First-principles data

According to r2SCAN, F_O in amorphous In-Ga-Zn-O (In:Ga:Zn = 3:1:2) (charge -1, as a fluoride ion, with two electrons trapped near it, with F bonded to In at 2.20 Å, In at 2.34 Å) (remark: a learned potential made the glass; the ion has left its site, so it's more like an interstitial near a neutral vacancy) has a highest harmonic LVM wavenumber of the defect in a rigid host of 348 1/cm and a net charge on that F (Bader partitioning) of -0.82 e. According to r2SCAN, amorphous indium gallium oxide (1:2 In:Ga) with one O replaced by Cl (charge -1, as a chloride ion, with two electrons trapped near it, with Cl bonded to Ga at 2.37 Å, In at 2.70 Å) (remark: a learned potential made the glass) has a highest harmonic LVM wavenumber of the defect in a rigid host of 244 1/cm and a net charge on that Cl (Bader partitioning) of -0.68 e. According to r2SCAN, a single F-for-O substitution in amorphous-phase InGaZnO4 (charge +1, as a fluoride ion, with F bonded to Ga at 1.92 Å, Zn at 2.13 Å, In at 2.49 Å) (remark: a learned potential made the glass) has a highest harmonic LVM wavenumber of the defect in a rigid host of 384 1/cm and a net charge on that F (Bader partitioning) of -0.81 e. According to r2SCAN, oxygen interstitial (O_i) in amorphous In-Zn oxide with In:Zn = 1:3 (charge -2, as an oxide ion, with O bonded to Zn at 1.91 Å, Zn at 2.01 Å, In at 2.05 Å, In at 2.10 Å) (remark: a learned potential made the glass) has a highest harmonic LVM wavenumber of the defect in a rigid host of 658 1/cm and a net charge on that O (Bader partitioning) of -1.28 e. At the r2SCAN level, a single N-for-O substitution in amorphous-phase Ga2O3 (charge -1, as a nitride ion, with N bonded to Ga at 1.83 Å, Ga at 1.86 Å, Ga at 1.93 Å, Ga at 2.10 Å) (remark: a learned potential made the glass) shows a highest harmonic LVM wavenumber of the defect in a rigid host of 821 1/cm and a net charge on that N (Bader partitioning) of -1.60 e. At the r2SCAN level, N_O in amorphous In-Ga-Zn-O (In:Ga:Zn = 4:1:1) (charge -1, as a nitride ion, with N bonded to Zn at 1.99 Å, In at 2.14 Å, In at 2.15 Å, In at 2.24 Å) (remark: a learned potential made the glass) shows a highest harmonic LVM wavenumber of the defect in a rigid host of 609 1/cm and a net charge on that N (Bader partitioning) of -1.54 e. At the r2SCAN level, interstitial F in amorphous In-Ga oxide (In:Ga = 1:1) (charge -1, as a fluoride ion, with F bonded to In at 2.17 Å, In at 2.18 Å, In at 2.24 Å) (remark: a learned potential made the glass) shows a highest harmonic LVM wavenumber of the defect in a rigid host of 410 1/cm and a net charge on that F (Bader partitioning) of -0.80 e. At the r2SCAN level, fluorine interstitial (F_i) in amorphous In-Ga oxide with In:Ga = 1:5 (charge -1, as a fluoride ion, with F bonded to Ga at 1.93 Å, Ga at 1.99 Å) (remark: a learned potential made the glass) shows a highest harmonic LVM wavenumber of the defect in a rigid host of 406 1/cm and a net charge on that F (Bader partitioning) of -0.79 e. At the r2SCAN level, F_O in amorphous In-Ga-Zn-O (In:Ga:Zn = 1:3:2) (charge -1, as a fluoride ion, with two electrons trapped near it, with F bonded to Ga at 1.94 Å, Zn at 2.10 Å) (remark: a learned potential made the glass; the ion has left its site, so it's more like an interstitial near a neutral vacancy) shows a highest harmonic LVM wavenumber of the defect in a rigid host of 385 1/cm and a net charge on that F (Bader partitioning) of -0.81 e. According to r2SCAN, N_O in amorphous In-Ga-Zn-O (In:Ga:Zn = 3:1:1) (charge -1, as a nitride ion, with N bonded to Zn at 1.87 Å, Zn at 1.98 Å, In at 2.10 Å, In at 2.18 Å) (remark: a learned potential made the glass) has a highest harmonic LVM wavenumber of the defect in a rigid host of 664 1/cm and a net charge on that N (Bader partitioning) of -1.53 e. At the r2SCAN level, interstitial F in amorphous In-Ga-Zn oxide (In:Ga:Zn = 1:1:4) (charge -1, as a fluoride ion, with F bonded to Zn at 2.06 Å, In at 2.16 Å, Zn at 2.48 Å) (remark: a learned potential made the glass) shows a highest harmonic LVM wavenumber of the defect in a rigid host of 356 1/cm and a net charge on that F (Bader partitioning) of -0.80 e. According to r2SCAN, Cl_O in amorphous In-Ga-Zn-O (In:Ga:Zn = 3:2:1) (charge +1, as a chloride ion, with Cl bonded to Ga at 2.30 Å, Zn at 2.46 Å, In at 2.75 Å, In at 2.99 Å) (remark: a learned potential made the glass) has a highest harmonic LVM wavenumber of the defect in a rigid host of 264 1/cm and a net charge on that Cl (Bader partitioning) of -0.64 e. According to r2SCAN, F_O in amorphous In-Ga-Zn-O (In:Ga:Zn = 2:1:2) (charge -1, as a fluoride ion, with two electrons trapped near it, with F bonded to In at 2.20 Å, In at 2.22 Å, Zn at 2.30 Å) (remark: a learned potential made the glass; in a larger cell the conduction band may take its electrons) has a highest harmonic LVM wavenumber of the defect in a rigid host of 365 1/cm and a net charge on that F (Bader partitioning) of -0.81 e. At the r2SCAN level, interstitial Cl in amorphous Ga-Zn oxide (Ga:Zn = 5:1) (charge -1, as a chloride ion, with Cl bonded to Ga at 2.28 Å, Ga at 2.60 Å) (remark: a learned potential made the glass) shows a highest harmonic LVM wavenumber of the defect in a rigid host of 270 1/cm and a net charge on that Cl (Bader partitioning) of -0.65 e. According to r2SCAN, amorphous indium zinc oxide (1:5 In:Zn) with one O replaced by F (charge +1, as a fluoride ion, with F bonded to Zn at 2.02 Å, Zn at 2.12 Å, Zn at 2.38 Å, Zn at 2.43 Å) (remark: a learned potential made the glass) has a highest harmonic LVM wavenumber of the defect in a rigid host of 353 1/cm and a net charge on that F (Bader partitioning) of -0.81 e. At the r2SCAN level, Cl interstitial in amorphous In-Ga-Zn-O (In:Ga:Zn = 2:2:1) (charge -1, as a chloride ion, with Cl bonded to In at 2.42 Å, In at 2.58 Å, Zn at 2.62 Å, In at 2.64 Å) (remark: a learned potential made the glass) shows a highest harmonic LVM wavenumber of the defect in a rigid host of 351 1/cm and a net charge on that Cl (Bader partitioning) of -0.64 e. At the r2SCAN level, Cl_O in amorphous In-Ga-Zn-O (In:Ga:Zn = 1:4:1) (charge -1, as a chloride ion, with two electrons trapped near it, with Cl bonded to Zn at 2.34 Å, Zn at 2.45 Å, In at 2.59 Å) (remark: a learned potential made the glass; in a larger cell the conduction band may take its electrons) shows a highest harmonic LVM wavenumber of the defect in a rigid host of 269 1/cm and a net charge on that Cl (Bader partitioning) of -0.68 e. According to r2SCAN, F on O's site in amorphous Ga-Zn oxide (Ga:Zn = 1:5) (charge +1, as a fluoride ion, with F bonded to Ga at 1.88 Å, Zn at 2.03 Å, Zn at 2.41 Å) (remark: a learned potential made the glass) has a highest harmonic LVM wavenumber of the defect in a rigid host of 460 1/cm and a net charge on that F (Bader partitioning) of -0.79 e. At the r2SCAN level, oxygen interstitial (O_i) in amorphous Ga-Zn oxide with Ga:Zn = 1:1 (charge -2, as an oxide ion, with O bonded to Ga at 1.91 Å, Ga at 2.02 Å, Zn at 2.03 Å, Ga at 2.20 Å) (remark: a learned potential made the glass) shows a highest harmonic LVM wavenumber of the defect in a rigid host of 542 1/cm and a net charge on that O (Bader partitioning) of -1.32 e. At the r2SCAN level, F on O's site in amorphous In-Ga-Zn oxide (In:Ga:Zn = 1:3:6) (charge +1, as a fluoride ion, with F bonded to Ga at 1.95 Å, Zn at 2.06 Å, Zn at 2.13 Å) (remark: a learned potential made the glass) shows a highest harmonic LVM wavenumber of the defect in a rigid host of 412 1/cm and a net charge on that F (Bader partitioning) of -0.79 e. According to r2SCAN, one added water molecule (whole or as two hydroxyls) in amorphous In-Zn oxide (In:Zn = 5:1) (charge 0, as two hydroxyls, with O bonded to In at 2.12 Å, In at 2.12 Å, In at 2.19 Å, and O bonded to Zn at 2.13 Å, Zn at 2.15 Å, In at 2.16 Å) (remark: a learned potential made the glass) has a highest harmonic LVM wavenumber of the defect in a rigid host of 3453 1/cm and a mean atoms-in-molecules (AIM) charge of that oxygen of -1.29 e. According to r2SCAN, F on O's site in amorphous In-Ga-Zn oxide (In:Ga:Zn = 4:2:3) (charge -1, as a fluoride ion, with two electrons trapped near it, with F bonded to Ga at 1.94 Å, Ga at 1.98 Å, Zn at 2.46 Å) (remark: a learned potential made the glass; in a larger cell the conduction band may take its electrons) has a highest harmonic LVM wavenumber of the defect in a rigid host of 428 1/cm and a net charge on that F (Bader partitioning) of -0.81 e. At the r2SCAN level, interstitial Cl in amorphous In-Ga-Zn oxide (In:Ga:Zn = 2:3:1) (charge -1, as a chloride ion, with Cl bonded to In at 2.47 Å, In at 2.67 Å) (remark: a learned potential made the glass) shows a highest harmonic LVM wavenumber of the defect in a rigid host of 274 1/cm and a net charge on that Cl (Bader partitioning) of -0.65 e. According to r2SCAN, oxygen interstitial (O_i) in amorphous In-Ga oxide with In:Ga = 3:1 (charge -2, as an oxide ion, with O bonded to In at 2.12 Å, In at 2.12 Å, In at 2.21 Å, In at 2.29 Å) (remark: a learned potential made the glass) has a highest harmonic LVM wavenumber of the defect in a rigid host of 531 1/cm and a net charge on that O (Bader partitioning) of -1.28 e.